## NiSi2 [No. 225], freestanding NW (wire axis ∥ [110], D = 1.02 nm), 24 atoms/cell, cell formula Ni8Si16
RPBE on rescaled r²SCAN geometries results
DOS at EF: 0.269 states/(eV atom)

## trigonally bonded (sp²) a-BN, one NH3 molecule, at one cell's limiting aperture, a ring window of 6 B and 6 N atoms, centered 1.88 Å from the closest atom of the undeformed glass, nearest contact H–N 1.82 Å
rev-vdW-DF2 on r²SCAN+rVV10 geometries results
remark: not checked against measurements; the glass is a bond-switching model; for the intact gas, which may also react with the glass; a lower path may be missing
permeation energy barrier ΔE_perm (top of the easiest pathway through the glass, with the free gas as zero): 3.07 eV
percolation barrier for diffusion through the glass, measured from the deepest site: 4.61 eV

## an O vacancy holding one H in amorphous InGaZnO4 (cooled at 270 K/ps), charge -1, with H bonded to Zn at 1.70 Å, Zn at 1.73 Å, Zn at 2.21 Å, and 2.60 Å from the nearest O
r2SCAN meta-GGA results
remark: a learned potential made the glass; this method's wavenumbers just missed their lab check
maximum harmonic vibrational wavenumber of H: 1536 cm-1
net Bader charge of H: -0.47 e

## pristine NiSi(010) in the Pnma setting with b as the smallest lattice parameter, C atom (in CH3; bonded to 3 H, and to Si of the surface) of reacted AlMeCl2 (split into AlCl2 (on Ni and Si) and CH3 (on Si)), coverage 0.89 × 10¹⁴ cm⁻²
RPBE ΔSCF on r²SCAN+rVV10 geometries results
remark: not checked against measurements; the thin slab distorts; the surface is metastable, as it has a lower form; other products may be lower
core-level C 1s binding-energy shift (relative to C bonded to 3 H and Al in gaseous AlMeCl2, after adding the adsorbate-free surface's work function): -2.54 eV

## breaking of the Si-N bond by HF2⁻(aq) in SiN_x modeled as the cluster Si(NH2)3-NHSiF3, 3 additional explicit water molecules, 1 M etchant, associative mechanism
PBE0-D3(BJ)/SMD//B3LYP-D4 results
remark: this method missed its lab check; the change with temperature is unreliable; probably overstates the barrier, as another protonated group would leave first; ωB97M-V's Si-N barriers are far below those from measured etch rates
log10 k (Eyring, per bond, k in s⁻¹, 80 °C, 1 M etchant): 2.6

## amorphous InGaZnO_x (In/Ga/Zn molar ratio 1/1/2), Ga atom (bonded to 4 O; 3.20 Å from the defect) at interstitial H (charge -1; as H on metal; nearest metals Zn at 1.7 Å, Zn at 1.7 Å, Ga at 2.5 Å, Zn at 3.0 Å and Ga at 3.2 Å)
r2SCAN meta-GGA results
remark: such values missed their lab check; a learned potential made the glass; usually not the lowest form at this charge
⁷¹Ga quadrupolar coupling constant C_Q: -11.8 MHz
electric-field-gradient (EFG) asymmetry η: 0.55

## Ag [No. 225], freestanding NW (wire axis ∥ [100], D = 1.31 nm), 32 atoms per period
r2SCAN meta-GGA results
bond deficit of the ideal cut normalised to the bulk bond count (r_cut = 3.48 Å): 22 %
ratio of undercoordinated to total atoms Nuc/N_tot for the ideal bulk truncation: 62 %

## zinc-blende CdS [No. 216], interstitial O atom
HSE06 hybrid DFT results
remark: a lower state may be missing; this method missed its lab check
q_max (stable charge states): 1 e
minimum stable charge state: 0.00 e

## gas-phase dissociative ionization e⁻ + ZnEt(NMe2) → ZnEt + NMe2⁺ + 2 e⁻
ωB97M-V//ωB97X-D3(BJ) results
remark: not checked against measurements; unsure, as CCSD(T) disagrees; a ground state's spin is unsure; the ion is taken intact, though it has a lower isomer
thermochemical threshold Eth(0 K): 11.72 eV

## atomic H adsorbed on α-cristobalite SiO2(101) with 4.9 Si-H per nm², coverage of 0.61 × 10¹⁴ cm⁻²
ωB97M-V//r²SCAN+rVV10 results
remark: not checked against measurements; at best metastable, as a reacted form is lower in r2SCAN+rVV10
adsorption energy, negative when adsorption is favourable: 0.03 eV
adsorption energy E_ads, with ½ E(H2) as the adsorbate reference: 2.38 eV

## clean Si0.5Ge0.5(100)-p(2×2) with buckled dimers, reaction SiHCl3 → SiHCl2* + Cl*, A = 1.22 nm² per cell
r²SCAN+rVV10 results
remark: this method missed its lab check on barriers; a lower path may exist; one random arrangement of the alloy
surface reaction barrier starting from the adsorbed state: 0.29 eV
saddle-point energy relative to the isolated reactants: -0.16 eV

## gas-phase dissociative ionization e⁻ + Al(C5Me5)Me → AlMe + C5Me5⁺ + 2 e⁻
B2GP-PLYP-D3(BJ)//ωB97X-D3(BJ) results
remark: not checked against measurements
thermochemical threshold Eth(0 K): 8.64 eV